Calculated properties

DFT-r2SCAN run on K₂Se₄TlV (space group No. 121), (001) slab, film thickness 11.4 Å finished: average nearest-neighbour interatomic distance = 2.605 angstrom, slab thickness between the outermost nuclei = 10.39 angstrom, shortest nearest-neighbor distance = 2.245 angstrom
DFT-HSE06 run on BaCuSF (space group P4/nmm), (100) surface, 4.0 Å film finished: average nearest-neighbour interatomic distance = 2.422 angstrom, slab thickness between the outermost nuclei = 2.542 angstrom, shortest nearest-neighbor distance = 2.320 angstrom
DFT-PBEsol run on M-O₄TaTb, (010) slab, film thickness 10.9 Å finished: average nearest-neighbour interatomic distance = 1.936 angstrom, slab thickness between the outermost nuclei = 10.16 angstrom, shortest nearest-neighbor distance = 1.841 angstrom
DFT-PBEsol run on FeSbV (space group No. 194), (11-20) slab, film thickness 8.7 Å (remark: doubtful) finished: average nearest-neighbour interatomic distance = 2.542 angstrom, slab thickness between the outermost nuclei = 7.456 angstrom, shortest nearest-neighbor distance = 2.486 angstrom
DFT-PBEsol run on Co₂FeNi₂Pt₅ (space group No. 10), (110) slab, film thickness 9.2 Å finished: average nearest-neighbour interatomic distance = 2.511 angstrom, slab thickness between the outermost nuclei = 8.358 angstrom, shortest nearest-neighbor distance = 2.375 angstrom
DFT-r2SCAN run on Co2CuAl3 (space group P4/mmm), (110) surface, 6.0 Å film finished: average nearest-neighbour interatomic distance = 2.453 angstrom, slab thickness between the outermost nuclei = 4.130 angstrom, shortest nearest-neighbor distance = 2.412 angstrom
DFT-r2SCAN run on CuIn₄Pd₂ (space group No. 166), (10-11) slab, film thickness 7.3 Å finished: average nearest-neighbour interatomic distance = 2.673 angstrom, slab thickness between the outermost nuclei = 5.563 angstrom, shortest nearest-neighbor distance = 2.614 angstrom
DFT-r2SCAN run on AuGa₂Sc₃ (space group No. 123), (110) slab, film thickness 7.2 Å finished: average nearest-neighbour interatomic distance = 2.856 angstrom, slab thickness between the outermost nuclei = 5.148 angstrom, shortest nearest-neighbor distance = 2.756 angstrom
DFT-r2SCAN run on Al₄MgY (space group No. 71), (100) slab, film thickness 6.7 Å finished: average nearest-neighbour interatomic distance = 2.807 angstrom, slab thickness between the outermost nuclei = 4.708 angstrom, shortest nearest-neighbor distance = 2.658 angstrom
DFT-PBEsol run on CaMnRhP2 (space group I-4m2), (100) surface, 5.9 Å film (remark: doubtful) finished: average nearest-neighbour interatomic distance = 2.408 angstrom, slab thickness between the outermost nuclei = 4.107 angstrom, shortest nearest-neighbor distance = 2.236 angstrom
DFT-r2SCAN run on Mo₄W₅ (space group No. 139), (110) slab, film thickness 13.3 Å finished: average nearest-neighbour interatomic distance = 2.687 angstrom, slab thickness between the outermost nuclei = 11.01 angstrom, shortest nearest-neighbor distance = 2.660 angstrom
DFT-PBEsol run on Co₅Si (space group No. 123), (101) slab, film thickness 9.9 Å finished: average nearest-neighbour interatomic distance = 2.321 angstrom, slab thickness between the outermost nuclei = 8.939 angstrom, shortest nearest-neighbor distance = 2.270 angstrom
DFT-r2SCAN run on BaNbRhO6 (space group P312), (11-20) surface, 10.5 Å film finished: average nearest-neighbour interatomic distance = 1.952 angstrom, slab thickness between the outermost nuclei = 10.39 angstrom, shortest nearest-neighbor distance = 1.700 angstrom
DFT-r2SCAN run on Mg3Zn2Sn (space group P4/mmm), (110) surface, 9.4 Å film finished: average nearest-neighbour interatomic distance = 2.851 angstrom, slab thickness between the outermost nuclei = 7.984 angstrom, shortest nearest-neighbor distance = 2.764 angstrom
DFT-r2SCAN run on Mo₄Ta₅ (space group No. 139), (100) slab, film thickness 4.8 Å finished: average nearest-neighbour interatomic distance = 2.637 angstrom, slab thickness between the outermost nuclei = 2.982 angstrom, shortest nearest-neighbor distance = 2.606 angstrom
DFT-r2SCAN run on BrCl₂Cs₃ (space group No. 164), (11-20) slab, film thickness 9.9 Å finished: average nearest-neighbour interatomic distance = 3.420 angstrom, slab thickness between the outermost nuclei = 7.628 angstrom, shortest nearest-neighbor distance = 3.391 angstrom
DFT-r2SCAN run on ramsdellite O₂Ti, (100) slab, film thickness 9.4 Å finished: average nearest-neighbour interatomic distance = 1.844 angstrom, slab thickness between the outermost nuclei = 8.921 angstrom, shortest nearest-neighbor distance = 1.827 angstrom
DFT-r2SCAN run on RhTi₂W (space group No. 123), (110) slab, film thickness 8.7 Å finished: average nearest-neighbour interatomic distance = 2.632 angstrom, slab thickness between the outermost nuclei = 6.518 angstrom, shortest nearest-neighbor distance = 2.566 angstrom
r2SCAN+D3(BJ) run on Mo₂ReS₈W (space group No. 8), two-dimensional crystal, 1-layer slab finished: average nearest-neighbour interatomic distance = 2.392 angstrom, thickness t measured between outermost atomic centres = 3.095 angstrom, lattice parameter a = 3.229 angstrom, unit cell dimension b = 11.00 angstrom
DFT-r2SCAN run on TiIrGe (space group Pnma), (010) surface, 3.9 Å film finished: average nearest-neighbour interatomic distance = 2.465 angstrom, slab thickness between the outermost nuclei = 3.071 angstrom, shortest nearest-neighbor distance = 2.423 angstrom
DFT-r2SCAN run on Ag₄Pd₅ (space group No. 139), (100) slab, film thickness 8.4 Å finished: average nearest-neighbour interatomic distance = 2.751 angstrom, slab thickness between the outermost nuclei = 7.182 angstrom, shortest nearest-neighbor distance = 2.725 angstrom
DFT-PBEsol run on Co₂Fe₃Mn (space group No. 65), (010) slab, film thickness 17.9 Å finished: average nearest-neighbour interatomic distance = 2.402 angstrom, slab thickness between the outermost nuclei = 15.86 angstrom, shortest nearest-neighbor distance = 2.343 angstrom
DFT-PBEsol run on La3Mn2N5 (space group Immm), (100) surface, 5.4 Å film (remark: not the ground state) finished: average nearest-neighbour interatomic distance = 2.048 angstrom, shortest nearest-neighbor distance = 1.859 angstrom
DFT-r2SCAN run on AgBi₂Pt (space group No. 164), (10-10) slab, film thickness 11.5 Å finished: average nearest-neighbour interatomic distance = 2.801 angstrom, slab thickness between the outermost nuclei = 10.02 angstrom, shortest nearest-neighbor distance = 2.749 angstrom